BaCa2Ag6 [P6/mmm] by DFT (r2SCAN) => mean Bader basin volume V_Bader of Ba 25.8 Å³, mean Bader basin volume V_Bader of Ca 15.7 Å³, mean Bader basin volume V_Bader of Ag 28.5 Å³
Ba3In2NpO9 [P-3m1, #164] by DFT (r2SCAN) => magnetization M 0.0 μB per atom